Cs2SiAsP [C2/m]
functional: r2SCAN+rVV10
magnetic moment per atom: 0.0 μ_B/atom

KPd3Bi4 [P-3m1]
functional: DFT-PBEsol
phonon-limited resistivity along the most conductive direction at room temperature: 24.84 μΩ-cm
ρ_max/ρ_min over crystal directions: 4.90
resistivity due to phonon scattering at 77 K, calculated with Ziman's formula: 7.66 μΩ-cm
temperature coefficient of the phonon-limited resistivity at room temperature: 0.34 % per K
Drude scattering time τ at room temperature: 9.0 fs
DFT-PBEsol intraband plasma frequency: 4.01 eV